cubic TiIr<sub>7</sub> (Fm-3m), (001) in-plane biaxial strain of +2%, no out-of-plane cell relaxation by r²SCAN+SOC => density of states within about 0.2 eV of the Fermi level 0.670 states/eV per atom, energy relative to the unstrained cell 26.79 meV/atom, mean in-plane stress, positive in tension 14.31 GPa
γ′-Pt<sub>3</sub>Al, (001) in-plane biaxial strain of -3.6%, no out-of-plane cell relaxation by r²SCAN => density of states within about 0.2 eV of the Fermi level 0.581 states/eV per atom, mean Fermi velocity 4.282 10⁵ m/s, energy relative to the unstrained cell 74.32 meV/atom, mean in-plane stress, positive in tension -24.96 GPa
hexagonal HfSi<sub>2</sub> (P6<sub>2</sub>22) by LDA (VWN) => density of states within about 0.2 eV of the Fermi level 0.355 states/eV per atom
monoclinic W<sub>2</sub>VS<sub>3</sub>Se<sub>3</sub> (Cm) by rev-vdW-DF2 => density of states within about 0.2 eV of the Fermi level 0.387 states/eV per atom
trigonal MgRh<sub>2</sub>ZnGa<sub>2</sub> (P-3m1) by GGA-PBEsol => density of states within about 0.2 eV of the Fermi level 0.391 states/eV per atom, Drude plasma energy (mean over directions) 6.130 eV, Drude plasma energy (in the basal plane) 6.412 eV, Drude plasma energy (along c) 5.523 eV, resistivity times mean free path, ρλ (mean over directions) 9.938 10⁻¹⁶ Ω m², resistivity times mean free path, ρλ (in the basal plane) 9.345 10⁻¹⁶ Ω m²
monoclinic Hg<sub>4</sub>S<sub>2</sub>SeTe (Cm), fixed Pb<sub>4</sub>S<sub>2</sub>SeTe cell by LDA => density of states within about 0.2 eV of the Fermi level 0.149 states/eV per atom
YNi2Ga2C (P4/mmm) by r²SCAN => density of states within about 0.2 eV of the Fermi level 0.400 states/eV per atom
rhombohedral Hf<sub>2</sub>Mn<sub>3</sub>Ga (R-3m), under biaxial strain of +1% in the (0001) plane by GGA-PBEsol => density of states within about 0.2 eV of the Fermi level 1.017 states/eV per atom, energy relative to the unstrained cell 3.336 meV/atom, mean in-plane stress, positive in tension 3.672 GPa
orthorhombic VPd<sub>2</sub> (Immm), uniaxial strain ε = -1.6% along [001] by AM05 => density of states within about 0.2 eV of the Fermi level 0.817 states/eV per atom, mean Fermi velocity 4.085 10⁵ m/s, energy relative to the unstrained cell 2.644 meV/atom, uniaxial stress, positive in tension -3.851 GPa
cubic ScPdNiGa (F-43m), fixed TiPdNiGa cell by LDA => density of states within about 0.2 eV of the Fermi level 0.504 states/eV per atom, mean Fermi velocity 5.486 10⁵ m/s, largest spin moment on one atom 0.000 μB
rhombohedral SrNi<sub>2</sub>Al (R-3m) by GGA-PBEsol => density of states within about 0.2 eV of the Fermi level 0.581 states/eV per atom, mean Fermi velocity 4.193 10⁵ m/s, shear modulus (Hill average) 32.11 GPa, Young's modulus (Hill average) 83.49 GPa, elastic constant C11 157.7 GPa, elastic constant C12 71.37 GPa
orthorhombic InAu<sub>2</sub>Sb (Pmmm) by LDA (remark: doubtful) => density of states within about 0.2 eV of the Fermi level 0.379 states/eV per atom
BaSrCu3O5 (Amm2), -1% biaxial strain in the (001) plane by MS1 => density of states within about 0.2 eV of the Fermi level 0.315 states/eV per atom
tetragonal BaNa<sub>2</sub>Y (P4/mmm), fixed BaCa<sub>2</sub>Y cell by LDA => density of states within about 0.2 eV of the Fermi level 1.701 states/eV per atom, mean Fermi velocity 2.255 10⁵ m/s
NiPtAl2 (Fm-3m) by HSE => density of states within about 0.2 eV of the Fermi level 0.292 states/eV per atom, mean Fermi velocity 10.50 10⁵ m/s, shear modulus (Hill average) 50.52 GPa, Young's modulus (Hill average) 139.0 GPa, elastic constant C11 210.0 GPa, elastic constant C12 175.5 GPa
tetragonal TaNi<sub>2</sub>Ag (P4/mmm) by GGA-PBEsol => density of states within about 0.2 eV of the Fermi level 1.084 states/eV per atom, mean Fermi velocity 2.276 10⁵ m/s, shear modulus (Hill average) 43.91 GPa, Young's modulus (Hill average) 121.2 GPa, elastic constant C11 191.1 GPa, elastic constant C12 165.0 GPa